Computed values

HSE06 hybrid DFT run on ordered Mg0.5Cd0.5Ag (P4/mmm) (remark: doubtful) finished: mean carrier speed at the Fermi energy = 12.65 10⁵ m/s